Calculated properties

GGA-PBE predicts that Sr2PbO4-type Cd₂SnO₄ has a mass per unit volume of 7.32 g cm⁻³, a formation energy with respect to competing phases of -10 meV atom⁻¹ and an E_coh of 3.75 eV/atom.
GGA-PBE predicts that TiCrGe (P6̄2m) has a compression modulus of 138 GPa.
GGA-PBE gives Cs₂PdAs₂ (Cmcm) an atomic volume of 36 A^3/atom.
r2SCAN+U predicts that Ba2CoInO5 (Imma) has a total magnetic moment per atom of 0.0 Bohr magnetons per atom.